interstitial H near the interface of SiO2 on the polar faces of 4H-SiC, 4.7 Å into the 4H-SiC from interface 2, the C face, (000-1), of 4H-SiC against SiO2, bonded to 1 C + 1 Si at charge +1, bonded to 3 Si at charge -1 by HSE06 (remark: one site in one model; a metastable level; this method missed its lab check; includes rebonding) → vertical (0 → +1) level relative to the valence band maximum of 4H-SiC -0.15 eV, energy gained by relaxing the defect in charge state +1 from the geometry of charge state 0 2.51 eV, ΔQ (+1/0) 3.0 amu^½ Å
O vacancy near the Al2O3/4H-SiC(0001) interface, 5.3 Å from the C-face 4H-SiC (000-1) interface (interface 2) into the amorphous Al2O3, bonded to 3 Al by HSE06 (remark: one site in one model; a metastable level; not converged with the cell's size; this method missed its lab check; includes rebonding) → vertical (+1 → 0) level relative to the valence band maximum of 4H-SiC 3.15 eV, energy gained by relaxing the defect in charge state 0 from the geometry of charge state +1 1.42 eV, vertical (0 → +1) level relative to the valence band maximum of 4H-SiC 0.10 eV, energy gained by relaxing the defect in charge state +1 from the geometry of charge state 0 1.63 eV, ΔQ (+1/0) 4.2 amu^½ Å